DFT results

Crystal & Symmetry & Case & Theory & Fe-Zn bond length (3 nearest Zn atoms) [Å] & Force constant k of the Fe–Zn stretch (3 nearest Zn atoms) [eV/Å²] \\
\hline
rhombohedral GaInO$_{4}$Zn & R3m, no. 160 & Fe in an interstitial position, ordered model, q = +3, spin moment 5 μ$_{B}$ & r²SCAN & 2.47 & 6.2 \\